TASK on r²SCAN+rVV10 geometries run on a shorted capacitor of tetragonal (P4mm) BaTiO3 (001) between Rh(001) electrodes, 17 cation planes thick, ending in TiO2, fcc Rh strained to fit the film, abrupt single-domain model (remark: the same calculation in r2SCAN+rVV10 missed its lab check; carriers spilled into the film in r2SCAN+rVV10, so barriers and fields reflect a pinned band edge, not the interface; includes any change in the interface's bonding) finished: change in the interfacial barrier EC − EF on ferroelectric switching (P away from minus toward the electrode) = 0.78 eV
PBEsol on r²SCAN+rVV10 geometries run on shorted BaTiO3 FeCAP (P4mm phase, (001) orientation) with RuO2-terminated SrRuO3(001) on both sides, 17 cation planes thick, ending in BaO, cubic perovskite SrRuO3 strained to fit the film, abrupt single-domain model, with Ca in place of all the outermost cations at its top interface, at the top electrode (remark: the same calculation in r2SCAN+rVV10 missed its lab check; sensitive to spin; a band edge may be pinned at the Fermi level; a band edge is near the Fermi level in r2SCAN+rVV10, so carriers may spill into the film; includes any change in the interface's bonding) finished: change in the interfacial barrier EC − EF on ferroelectric switching (P away from minus toward the electrode) = 0.64 eV
LDA on r²SCAN+rVV10 geometries run on a shorted capacitor of wurtzite GaN (0001) between Ti-ended TiC(111) electrodes, 8 cation planes thick, rock-salt TiC strained to fit the film, abrupt single-domain model (remark: the same calculation in r2SCAN+rVV10 missed its lab check; a band edge is near the Fermi level in r2SCAN+rVV10, so carriers may spill into the film; includes any change in the interface's bonding) finished: change in the interfacial barrier EC − EF on ferroelectric switching (P away from minus toward the electrode) = -0.79 eV
RPBE on r²SCAN+rVV10 geometries run on short-circuited NiAl(110)/ZrO2(001)/NiAl(110) capacitor with a ferroelectric Pca2_1 film, 8 cation layers, mismatch taken up by straining the CsCl-type NiAl, abrupt interfaces, no domain walls, P = 0 taken at cubic fluorite (remark: the same calculation in r2SCAN+rVV10 missed its lab check; the electrode is strained by up to 7.8%; an electrode reconstructed; includes any change in the interface's bonding) finished: change in the interfacial barrier EC − EF on ferroelectric switching (P away from minus toward the electrode) = 0.35 eV
r²SCAN+rVV10 run on CoSi2/Al0.67Sc0.33N/CoSi2 stack in short circuit ((0001)-oriented wurtzite film, Si-terminated (111) electrodes), 8 cation planes thick, ordered alloy with zigzag chains of the rarer cation, fluorite-type CoSi2 strained to fit the film, abrupt single-domain model (remark: this method missed its lab check; an electrode reconstructed; includes any change in the interface's bonding) finished: change in the interfacial barrier EC − EF on ferroelectric switching (P away from minus toward the electrode) = -0.17 eV, n-type Schottky barrier shift for P away from the electrode relative to P toward it, rescaled to a thick ferroelectric layer = -0.17 eV, screening length λ_eff = -0.007 angstrom
PBEsol with a finer k-mesh on r²SCAN+rVV10 geometries run on short-circuited RuAl(110)/Hf0.5Zr0.5O2(001)/RuAl(110) capacitor with a ferroelectric Pca2_1 film, monodomain ordered-alloy ferroelectric 6 cation layers thick, CsCl-type RuAl constrained to its in-plane lattice, abrupt interfaces, polarization with respect to Fm-3m fluorite (remark: the same calculation in r2SCAN+rVV10 missed its lab check; the film is so thin that its interfaces distort its middle; includes any change in the interface's bonding) finished: change in the interfacial barrier EC − EF on ferroelectric switching (P away from minus toward the electrode) = 0.09 eV
RPBE on r²SCAN+rVV10 geometries run on IrO2/AlN/IrO2 stack in short circuit ((0001)-oriented wurtzite film, O-terminated (101) electrodes), tFE = 8 cation layers, rutile IrO2 strained to the FE lattice, monodomain (remark: the same calculation in r2SCAN+rVV10 missed its lab check; an electrode reconstructed; an interface reacted; includes any change in the interface's bonding) finished: change in the interfacial barrier EC − EF on ferroelectric switching (P away from minus toward the electrode) = 0.35 eV
r²SCAN+rVV10 run on a shorted capacitor of polar (Pca21) HfO2 (001) between Ag(111) electrodes, 8 cation planes thick, fcc Ag strained to fit the film, abrupt single-domain model, polarization counted from cubic fluorite (remark: this method missed its lab check; includes any change in the interface's bonding) finished: change in the interfacial barrier EC − EF on ferroelectric switching (P away from minus toward the electrode) = 0.35 eV, n-type Schottky barrier shift for P away from the electrode relative to P toward it, rescaled to a thick ferroelectric layer = 0.36 eV, screening length λ_eff = 0.029 angstrom
RPBE on r²SCAN+rVV10 geometries run on shorted capacitor of wurtzite Al0.67Sc0.33N (0001) on Ti-ended TiN(111) and under Ru(0001), 8 cation planes thick, ordered alloy with zigzag chains of the rarer cation, rock-salt TiN and hcp Ru strained to fit the film, abrupt single-domain model, at the bottom electrode (remark: the same calculation in r2SCAN+rVV10 missed its lab check; the bottom electrode is strained by up to 5.6%; includes any change in the interface's bonding) finished: change in the interfacial barrier EC − EF on ferroelectric switching (P away from minus toward the electrode) = -0.94 eV
LDA on r²SCAN+rVV10 geometries run on a shorted capacitor of tetragonal (P4mm) PbTiO3 (001) between Pt(001) electrodes, 17 cation planes thick, ending in PbO, fcc Pt strained to fit the film, single domain, with Ba in place of all the outermost cations at its top interface, at the top electrode (remark: the same calculation in r2SCAN+rVV10 missed its lab check; carriers spilled into the film in r2SCAN+rVV10, so barriers and fields reflect a pinned band edge, not the interface; an interface reacted; includes any change in the interface's bonding) finished: change in the interfacial barrier EC − EF on ferroelectric switching (P away from minus toward the electrode) = 1.41 eV
r²SCAN+rVV10 run on metal–ferroelectric–metal stack (P4mm KNbO3 (001) film, RuAl (001) electrodes with Ru termination, short-circuited), ferroelectric thickness 17 cation layers, KO terminal planes, CsCl-structure RuAl contacts strained to match the film, ideally abrupt interfaces, one domain (remark: this method missed its lab check; the electrode is strained by up to 5.8%; sensitive to the k-mesh; carriers spilled into the film in r2SCAN+rVV10, so barriers and fields reflect a pinned band edge, not the interface; includes any change in the interface's bonding) finished: change in the interfacial barrier EC − EF on ferroelectric switching (P away from minus toward the electrode) = 0.44 eV, n-type Schottky barrier shift for P away from the electrode relative to P toward it, rescaled to a thick ferroelectric layer = 0.50 eV, screening length λ_eff = 0.059 angstrom
r²SCAN+rVV10 run on wurtzite Al0.67Sc0.33N(0001) capacitor with short-circuited Al(111) electrodes, 8 cation planes thick, ordered alloy with zigzag chains of the rarer cation, fcc Al strained to fit the film, abrupt single-domain model, with 1/3 N removed for each outermost cation at its top interface, at the bottom electrode (remark: this method missed its lab check; an electrode reconstructed; includes any change in the interface's bonding) finished: change in the interfacial barrier EC − EF on ferroelectric switching (P away from minus toward the electrode) = -0.26 eV, n-type Schottky barrier shift for P away from the electrode relative to P toward it, rescaled to a thick ferroelectric layer = -0.26 eV, screening length λ_eff = -0.011 angstrom
PBEsol with a finer k-mesh on r²SCAN+rVV10 geometries run on short-circuited Cr(111)/Hf0.5Zr0.5O2(111)/Cr(111) capacitor with the film in the ferroelectric Pca2_1 phase, 6-cation-layer monodomain ordered-alloy film, abrupt interfaces, body-centered cubic chromium strained to match, cubic fluorite as the polarization reference (remark: the same calculation in r2SCAN+rVV10 missed its lab check; the electrode is strained by up to 6.0%; sensitive to spin; includes any change in the interface's bonding) finished: change in the interfacial barrier EC − EF on ferroelectric switching (P away from minus toward the electrode) = -0.36 eV
r²SCAN+rVV10 run on a shorted capacitor of tetragonal (P4mm) BaTiO3 (001) between TiC(001) electrodes, 17 cation planes thick, ending in TiO2, rock-salt TiC strained to fit the film, abrupt single-domain model (remark: this method missed its lab check; the electrode is strained by up to 8.2%; carriers spilled into the film in r2SCAN+rVV10, so barriers and fields reflect a pinned band edge, not the interface; includes any change in the interface's bonding) finished: change in the interfacial barrier EC − EF on ferroelectric switching (P away from minus toward the electrode) = 0.77 eV, n-type Schottky barrier shift for P away from the electrode relative to P toward it, rescaled to a thick ferroelectric layer = 1.26 eV, screening length λ_eff = 0.162 angstrom
PBEsol with a finer k-mesh on r²SCAN+rVV10 geometries run on a shorted capacitor of wurtzite Al0.67Sc0.33N (0001) between Ir-ended IrAl(001) electrodes, 8 cation planes thick, ordered alloy with zigzag chains of the rarer cation, CsCl-type IrAl strained to fit the film, abrupt single-domain model (remark: the same calculation in r2SCAN+rVV10 missed its lab check; the electrode is strained by up to 5.7%; includes any change in the interface's bonding) finished: change in the interfacial barrier EC − EF on ferroelectric switching (P away from minus toward the electrode) = 0.43 eV
PBEsol with a finer k-mesh on r²SCAN+rVV10 geometries run on short-circuited WN(0001)/GaN(0001)/WN(0001) capacitor with a wurtzite film and N-terminated electrodes, monodomain ferroelectric 8 cation layers thick, NiAs-type WN constrained to its in-plane lattice, abrupt interfaces (remark: the same calculation in r2SCAN+rVV10 missed its lab check; an electrode reconstructed; includes any change in the interface's bonding) finished: change in the interfacial barrier EC − EF on ferroelectric switching (P away from minus toward the electrode) = -0.09 eV